Rh (rhodium) in Fm-3m, in hydrostatic tension by r²SCAN (remark: run without spin, though a magnetic state lies lower at the highest stress; past the first instability in r2SCAN) -> distance between the Rh-Rh neighbours that the load stretches most (at 10% mean linear strain) 2.956 Å, distance between the Rh-Rh neighbours that the load stretches most (at 12% mean linear strain) 3.010 Å, distance between the Rh-Rh neighbours that the load stretches most (at 14% mean linear strain) 3.063 Å, distance between the Rh-Rh neighbours that the load stretches most (at 16% mean linear strain) 3.117 Å, distance between the Rh-Rh neighbours that the load stretches most (at 18% mean linear strain) 3.171 Å